{"compound": "zinc beryllium sulfide ZnBeS2", "space_group": "I-42d", "system": "temperature: 300", "method": "Boltzmann equation in the hybrid HSE06", "orientationally averaged κph at room temperature from the BTE with HSE06 force constants [W/m·K]": 21.19, "smallest principal value of the HSE06 BTE lattice thermal conductivity tensor at room temperature [W/m·K]": 20.92, "ratio of largest to smallest principal lattice thermal conductivity at room temperature from the phonon Boltzmann equation at the HSE06 level": 1.02, "mean relative phonon linewidth at room temperature (BTE, HSE06) [%]": 0.60, "coherence fraction κC/κL at room temperature (HSE06, BTE) [%]": 1.00}
{"compound": "NaSi2P3", "space_group": "Cmc2_1", "system": "temperature: 300", "method": "Boltzmann equation in the hybrid HSE06", "orientationally averaged κph at room temperature from the BTE with HSE06 force constants [W/m·K]": 4.72, "smallest principal value of the HSE06 BTE lattice thermal conductivity tensor at room temperature [W/m·K]": 3.87, "ratio of largest to smallest principal lattice thermal conductivity at room temperature from the phonon Boltzmann equation at the HSE06 level": 1.44, "mean relative phonon linewidth at room temperature (BTE, HSE06) [%]": 2.45, "coherence fraction κC/κL at room temperature (HSE06, BTE) [%]": 6.25}
{"compound": "CaB2O4", "space_group": "Pbcn", "system": "temperature: 300", "method": "Boltzmann equation in the hybrid HSE06", "orientationally averaged κph at room temperature from the BTE with HSE06 force constants [W/m·K]": 3.92, "smallest principal value of the HSE06 BTE lattice thermal conductivity tensor at room temperature [W/m·K]": 1.98, "ratio of largest to smallest principal lattice thermal conductivity at room temperature from the phonon Boltzmann equation at the HSE06 level": 3.94, "mean relative phonon linewidth at room temperature (BTE, HSE06) [%]": 3.98, "coherence fraction κC/κL at room temperature (HSE06, BTE) [%]": 12.23}
{"compound": "MgMnTeO6", "space_group": "P4_2nm", "system": "temperature: 300", "method": "Boltzmann equation in the hybrid HSE06", "remark": "without scattering by spins", "orientationally averaged κph at room temperature from the BTE with HSE06 force constants [W/m·K]": 26.91, "smallest principal value of the HSE06 BTE lattice thermal conductivity tensor at room temperature [W/m·K]": 24.60, "ratio of largest to smallest principal lattice thermal conductivity at room temperature from the phonon Boltzmann equation at the HSE06 level": 1.28}
{"compound": "LaSiO2N", "space_group": "P4/mmm", "system": "temperature: 300, grain: 20", "method": "Boltzmann equation in the hybrid HSE06", "orientationally averaged κph at room temperature from the BTE with HSE06 force constants [W/m·K]": 11.01, "smallest principal value of the HSE06 BTE lattice thermal conductivity tensor at room temperature [W/m·K]": 10.42, "ratio of largest to smallest principal lattice thermal conductivity at room temperature from the phonon Boltzmann equation at the HSE06 level": 1.17, "mean relative phonon linewidth at room temperature (BTE, HSE06) [%]": 3.10, "coherence fraction κC/κL at room temperature (HSE06, BTE) [%]": 5.00, "directionally averaged HSE06 κL at room temperature with 20 nm grains [W/m·K]": 6.1}
{"compound": "ordered Sr0.5Ca0.5S", "space_group": "R-3m", "system": "temperature: 300", "method": "Boltzmann equation in the hybrid HSE06", "orientationally averaged κph at room temperature from the BTE with HSE06 force constants [W/m·K]": 8.03, "smallest eigenvalue of the HSE06 κl tensor at room temperature [W/m·K]": 7.10, "ratio of largest to smallest principal lattice thermal conductivity at room temperature from the phonon Boltzmann equation at the HSE06 level": 1.21, "mean relative phonon linewidth at room temperature (BTE, HSE06) [%]": 1.05, "coherence fraction κC/κL at room temperature (HSE06, BTE) [%]": 1.16}
{"compound": "PaMnCSb", "space_group": "P4/nmm", "system": "temperature: 300", "method": "Boltzmann equation in the hybrid HSE06", "remark": "without scattering by spins, k-mesh untested", "orientationally averaged κph at room temperature from the BTE with HSE06 force constants [W/m·K]": 6.64, "smallest principal value of the HSE06 BTE lattice thermal conductivity tensor at room temperature [W/m·K]": 1.77, "ratio of largest to smallest principal lattice thermal conductivity at room temperature from the phonon Boltzmann equation at the HSE06 level": 5.11}
{"compound": "B2OS2", "space_group": "P-3m1", "system": "temperature: 300", "method": "Boltzmann equation in the hybrid HSE06+D3", "orientationally averaged κph at room temperature from the BTE with HSE06 force constants [W/m·K]": 50.87, "smallest principal value of the HSE06 BTE lattice thermal conductivity tensor at room temperature [W/m·K]": 6.95, "ratio of largest to smallest principal lattice thermal conductivity at room temperature from the phonon Boltzmann equation at the HSE06 level": 10.48, "mean relative phonon linewidth at room temperature (BTE, HSE06) [%]": 1.00, "coherence fraction κC/κL at room temperature (HSE06, BTE) [%]": 0.00}